First-principles data

| formula | symmetry | case | theory | remark | result |
|---|---|---|---|---|---|
| Pt₂Mg₅ | C2/c | (001) surface, film thickness 11.2 Å | HISS | - | density of states N(E) averaged over approximately EF ± 0.2 eV 0.323 states/eV per atom |
| Mg3Sc4Ru | P4/mmm | (110) surface, 6.8 Å film | DFT-r2SCAN | - | density of states N(E) averaged over approximately EF ± 0.2 eV 1.081 states/eV per atom |
| Ni₃V₂ | Cmcm | (001) surface, film thickness 4.1 Å | DFT-PBEsol | - | density of states N(E) averaged over approximately EF ± 0.2 eV 1.438 states/eV per atom; spin polarization ratio near the Fermi energy 10.39 %; largest on-site spin moment 0.314 μB |
| MgMnPd6 | I4mm | - | v2-sregTM | - | density of states N(E) averaged over approximately EF ± 0.2 eV 0.893 states/eV per atom; spin polarization ratio near the Fermi energy -7.92 %; largest on-site spin moment 3.925 μB |
| PtIr₂Ti₃ | P4/mmm | - | DFT-r2SCAN | - | density of states N(E) averaged over approximately EF ± 0.2 eV 0.924 states/eV per atom |
| Ni7GaAs2 | I4/mmm | (100) surface, 3.6 Å film | DFT-HSE06 | doubtful: the cells may differ in a second way, such as a distortion that only some of them made, so their differences needn't come from the stated change | density of states N(E) averaged over approximately EF ± 0.2 eV 0.278 states/eV per atom |
| NbCu2 | P63/mmc | (10-10) surface, 12.5 Å film | DFT-PBEsol | - | density of states N(E) averaged over approximately EF ± 0.2 eV 1.123 states/eV per atom |
| Nb₃Si₂ | P4/mbm | (101) surface, film thickness 7.7 Å | DFT-r2SCAN | - | density of states N(E) averaged over approximately EF ± 0.2 eV 0.601 states/eV per atom |
| AlInPd₂Ba | P4/nmm | (100) surface, film thickness 9.1 Å | mBEEF | - | density of states N(E) averaged over approximately EF ± 0.2 eV 0.590 states/eV per atom |
| NiFe₂As | I4/mmm | - | DFT-PBEsol | - | density of states N(E) averaged over approximately EF ± 0.2 eV 0.881 states/eV per atom; mean carrier speed at the Fermi energy 2.524 10⁵ m/s; spin polarization ratio near the Fermi energy -28.31 %; G_Hill 48.72 GPa; E_VRH 132.1 GPa; C11 209.0 GPa |
| CuZrHfSi₄ | Cmcm | (001) surface, film thickness 3.7 Å | DFT-PBEsol | - | density of states N(E) averaged over approximately EF ± 0.2 eV 0.512 states/eV per atom |
| CuIrRu | P4/nmm | (001) surface, film thickness 10.8 Å | DFT-HSE06 | - | density of states N(E) averaged over approximately EF ± 0.2 eV 0.796 states/eV per atom |